Calculated properties

Task: estimate the r²SCAN+rVV10 result for monoclinic P21/c ZrO₂ with 9.38% cation-site Ba doping and 4.69% of O sites vacant for charge compensation (stress-free, one quasi-random Zr29Ba3O61 cell) (remark: not checked against measurements).
Answer: calculated electronic band gap (counting any defect levels) 4.02 eV

Q: What does r²SCAN-D4//ωB97X-D3(BJ) give for the gas-phase dissociation CoCl2(OMe2) → CoCl2 + Me2O (remark: not checked against measurements)?
A: The bond dissociation energy at 0 K is 0.83 eV.

Q: What does B2GP-PLYP-D3(BJ)//ωB97X-D3(BJ) give for the fragmentation of an isolated GeF₂(NH₂)₂ molecule into GeF₂(NH₂)⁻ and NH₂ upon electron attachment (remark: not checked against measurements)?
A: The thermochemical threshold at 0 K is 1.04 eV.

Q: What does LAK + Landauer transport give for the fcc Cu(111) / Al-terminated Cmmm Al2Ti(001) junction (listed from the bottom up, matched at 18:4 surface cells, strained by up to 2.5%, each crystal's close-packed rows turned from the last one's by 2°) (remark: the same calculation in r2SCAN missed its lab check on sharp joins of pure metals; an idealized interface)?
A: The specific resistance is 4.42 fΩ m², the average probability that an electron coming from the lower Cu is reflected is 85.9 %, the mean reflection probability, electrons incident from upper Al₂Ti is 53.3 % and the Landauer conductance divided by cross-sectional area is 0.1577 ×10¹⁵ S/m².

Task: estimate the rev-vdW-DF2 result for the band of the N-H stretch of weakly hydrogen-bonded NH bonded to two Si (mixed with the antisymmetric N-H stretch of NH2 bonded to Hf and Si; one mode per cell) at the reacting site after the step N-H* + Hf(NMe2)4 → N-Hf(NMe2)3* + HNMe2 on β-Si₃N₄(0001) surface terminated with 6.0 NH₂ and 6.0 NH per nm² (1.5 nm² cell) (remark: not checked against measurements; the product may have lower forms).
Answer: infrared intensity I_⊥ (per cell, field perpendicular to the surface plane) 2.3 km/mol

Task: estimate the HSE06 ΔSCF on r²SCAN+rVV10 geometries result for a C atom (in C2H6InO3; bonded to 3 H and O) of the adsorbed product of the step O-InMe2* + O3 → O-InMe(OOOMe)* (earlier: InMe3 binds at O-H and loses Me as CH4) on silanol-terminated SiO₂ (α-cristobalite, (101) face) with 4.9 single ≡Si–OH sites per nm² (coverage 0.61 per nm²) (remark: its lab check passed, but had no case like this; the product may have lower forms).
Answer: C 1s binding energy (referenced to the vacuum level of the adsorbate-free surface, calibrated to one measured line) 292.14 eV

Task: estimate the r2SCAN result for regular O site near the interface between amorphous InGa₃Zn₂O₈ and amorphous Al₂O₃ on top of it (1.2 Å into the amorphous Al2O3 from interface 2, total charge +1, reaction: O-H → H on another O, sought towards the channel's middle) (remark: one path at one site in one model; the products have a lower arrangement; only H's modes are counted; not checked against measurements).
Answer: ZPE correction to the forward barrier (H) -0.134 eV, zero-point vibrational energy (ZPVE) correction to the forward barrier height, deuterium case -0.094 eV, ZPE(transition state) − ZPE(final state) for hydrogen -0.125 eV, zero-point shift of the backward barrier, ²H -0.089 eV, zero-point energy correction to the reaction energy, with hydrogen -0.008 eV and ZPE correction to the reaction energy (D) -0.006 eV

Q: What does rev-vdW-DF2 give for the reaction MoCp2Cl2* → Mo(cyclo[CCHCHCHCH])CpCl2* + H* on Mo(110) (remark: this method missed its lab check; it probably has a faster way to split; no saddle, as the path falls straight to the products; further bonds break past the saddle; the top lies below the separated reactants or products)?
A: The ΔE_max of the proposed path vs. adsorbed reactant is -0.03 eV and the barrier along the proposed path, relative to the gas-phase reactant is -3.31 eV.

Q: What does LDA on r²SCAN+rVV10 geometries give for a shorted thin-film capacitor of wurtzite-structured AlN(0001) with O-terminated IrO₂(101) as top and bottom electrodes (8 cation planes thick, rutile IrO2 strained to fit the film, single domain) (remark: not checked against measurements; an electrode reconstructed; an interface reacted)?
A: The E_z in the film (+z along the out-of-plane polarization) is -1.9 MV/cm.

Q: What does LAK on r²SCAN geometries give for an In atom (neighbours O at 2.00, 2.01, 2.11, 2.35 and 2.58 Å; nearest metal In at 3.36 Å; 4.61 Å from the defect) at an O vacancy (charge +1; the missing O was bonded to 3 Ga; nearest metals Ga at 1.9 Å, Ga at 1.9 Å, Ga at 2.2 Å, Ga at 2.9 Å and Zn at 3.4 Å) in amorphous InGaZnO4 (cooled at 3 K/ps) (remark: a learned potential made the glass; this form is never the stable one in HSE06)?
A: The integrated s spin density within the atom's PAW sphere is -0.001 electrons, the p spin population ρ_p inside the atom's PAW sphere is -0.001 electrons and the l = 2 spin population in the atom's PAW augmentation sphere is 0.000 electrons.

Task: estimate the PBE0-D3(BJ)/SMD//B3LYP-D4 result for water attack on Ge(OH)₃-H with Ge–H bond rupture in aqueous media (3 further explicit waters, in pure water, associative path) (remark: this method missed its lab check).
Answer: ΔG of the reactant complex vs. separated reactants (25 °C) 10.5 kJ mol⁻¹, free energy of the adduct intermediate relative to the isolated reactants at 25 °C 74.2 kJ mol⁻¹, free energy of the Ge–H cleavage/H-transfer transition state TS2 at 25 °C relative to the reactants at infinite separation 133.6 kJ mol⁻¹ and relative free energy of the product complex (PC) at 25 °C, with the sum of the isolated reactants set to zero 5.1 kJ mol⁻¹

Task: estimate the r²SCAN+rVV10 result for the band of the Hf-O stretch of OH bonded to two Hf (mixed with the skeletal bend at Hf bonded to three Cl and three O; one mode per cell) at the reacting site before the step O-H* + O-HfCl3* → (O)2HfCl2* + HCl (earlier: HfCl4 binds at O-H and loses Cl as HCl) on hydroxylated (1̄11) surface of monoclinic HfO₂ with 2.3 terminal OH/nm² and 2.3 bridging OH/nm² (1.3 nm² cell).
Answer: average interatomic distance in the bonds that stretch 2.146 Å and longitudinal interatomic force constant (Cartesian IFC) of the bond 6.4 eV/Å²

Q: What does PBEsol give for anatase-type TiO₂ containing 1 interstitial H and 1 Ti-site La for every 8 formula units (lowest arrangement found, stress-free, space group P1, the ideal anatase cell's axes a ≤ b) (remark: not checked against measurements)?
A: The lattice parameter along the a axis is 3.749 Å, the unit-cell dimension b is 3.752 Å, the c lattice parameter is 10.433 Å, the V/Z is 36.68 Å^3 and the maximum deviation of the cell angles from 90° is 1.6 °.

Q: What does harmonic transition-state theory on r²SCAN+rVV10//rev-vdW-DF2 give for the surface reaction NH₃* → NH₂* + H* over Ru(0001) in the presence of 1.9 adsorbed acac groups per nm² (1.59 nm² cell, acac: acetylacetonate) (remark: the same calculation in rev-vdW-DF2 missed its lab check on clean surfaces' barriers; the barrier may be too high, as the path starts above the reactants' lowest state; any barrier to entering the layer is left out)?
A: The log10(reaction probability per collision from the gas) at 300 °C, site blocking by the layer ignored is -2.5.

Task: estimate the HSE06 on r²SCAN geometries result for 1/3[1̄21̄0](101̄0) slip in AlN (space group No. 186) (between atomic planes 1.79 Å apart, with 2×10²⁰ free holes per cm³) (remark: not checked against measurements).
Answer: unstable stacking-fault energy, relaxed only along the normal 2748 mJ/m²

Q: What does rev-vdW-DF2//PBE0-D3(BJ) give for the gas-phase reaction CoO → Co + O (remark: not checked against measurements)?
A: The reaction enthalpy at 298 K is 489.7 kJ mol⁻¹.

Q: What does r2SCAN give for Ti at the Al/TiN coincidence interface (Al(111) ∥ TiN(111), Ti-terminated) (one solute atom per 0.90 nm², matched at 13:12 surface cells, rotated by 16.1°, TiN strained by -1.7% and -1.7%) (remark: this method missed its lab check; an idealized interface, with no sites tried inside the TiN; may depend on the cell's size; the fracture surfaces are metastable; the conductor would break within itself first)?
A: The free-surface minus interface segregation energy per solute atom (Rice-Wang, negative = embrittling), with the solute on the TiN fracture surface is 1.95 eV and the change in work of separation per unit area, solute on the TiN fracture surface is 0.35 J m-2.

Q: What does PBEsol on r²SCAN geometries give for diffusion of interstitial Si in TiAlN₂ (space group No. 141) (an ordered alloy) (remark: not checked against measurements; a lower, disordered structure isn't counted)?
A: The E_m along [100] is 1.27 eV, the barrier to long-range 3D migration is 1.33 eV and the transition-state solution energy of Si, highest saddle, vs. elemental bulk Si is 10.17 eV.

Q: What does HSE06 give for a N atom occupying an O lattice site complexed with a N atom occupying an O lattice site (N_O–N_O) in bixbyite In₂O₃ (space group No. 206) (charge +3, spin 1/2, about C1 symmetry, nucleus: In with 5 O at 2.08 to 2.17 Å, 2.75 Å from the atom with the most spin)?
A: The ¹¹⁵In nuclear quadrupole coupling constant is 233 MHz, the nuclear quadrupole coupling asymmetry η is 0.17, the Voronoi spin population of the atom is 0.005 electrons, the PAW-sphere s spin population of the atom is 0.001 electrons, the p contribution to the site's PAW-sphere spin magnetisation is 0.001 electrons and the d contribution to the site's PAW-sphere spin magnetisation is 0.001 electrons.

Q: What does ωB97X-D3(BJ) give for gaseous FeF⁺ (quintet, cation of: iron monofluoride)?
A: The net Hirshfeld charge on the Fe atom is 1.18 e, the net Hirshfeld charge on the F atom is -0.18 e, the Hirshfeld atomic spin population of iron is 3.73 and the Hirshfeld atomic spin population of fluorine is 0.27.

Task: estimate the HSE06 + Boltzmann transport with a constant relaxation time result for Ti₂Rh (space group No. 139) (r2SCAN structure) (remark: the same calculation in r2SCAN missed its lab check on Hall coefficients for a constant mean free path).
Answer: weak-field ordinary Hall coefficient at 295 K with the magnetic field along the a axis -0.709 ×10⁻¹⁰ m³/C, 295 K low-field ordinary Hall coefficient (B along c, electrons negative, holes positive) 4.50 ×10⁻¹⁰ m³/C and direction-averaged ordinary low-field Hall coefficient R_H at 295 K (negative for electrons) 1.03 ×10⁻¹⁰ m³/C

Q: What does r²SCAN on r²SCAN+rVV10 geometries give for a surface O atom (bonded to 2 Ta, and to Hf of the adsorbate; 1.9 Å below the adsorbate-free surface's top heavy atom) beside the adsorbed product of the step O-HfCl3* + H2O → O-HfCl2(OH)* + HCl (earlier: HfCl4 binds at O-H and loses Cl as HCl) on Ta₂O₅ (amorphous, 4.7 surface OH per nm²) (coverage 0.79 per nm²) (remark: one small patch, and a learned potential made the glass; the surface is metastable, as it has a lower form; the product may have lower forms)?
A: The ground-state QTAIM charge of O is -1.26 e and the Q_Bader of O (final state, incl. core-hole charge) is -0.78 e.

Q: What does LAK ΔSCF on r²SCAN geometries give for an In atom (with a share of the trapped electrons; neighbours O at 2.20, 2.21, 2.24 and 2.25 Å; nearest metal In at 2.85 Å; 3.6 Å from the defect) at interstitial H (charge -1; as a hydroxyl; nearest metals Ga at 2.4 Å, In at 2.6 Å, In at 2.6 Å, In at 2.6 Å and In at 2.9 Å) in a-In–Ga–Zn–O with cation ratio In:Ga:Zn = 2:2:1 (remark: not checked against measurements; a learned potential made the glass; it may ionize in a larger cell; metals trap two of the electrons, and in HSE06 such forms are almost never as stable as charge +1; without the cell's charged background, about 0.2 eV higher per unit of positive charge)?
A: The indium 3d core-level binding energy minus its mean value in the film without defects is -0.59 eV.

Q: What does PBE0-D3(BJ) give for the gas-phase reaction Sb(NEtMe)3 → Sb(NHMe)(NEtMe)2 + C2H4?
A: The size of the imaginary frequency along the reaction coordinate at the transition state is 875 cm-1, the interatomic distance between carbon and hydrogen in the transition state, for the bond that breaks is 1.735 Å, the interatomic distance between nitrogen and carbon in the transition state, for the bond that breaks is 1.536 Å and the length of the incipient N-H bond at the first-order saddle point is 1.133 Å.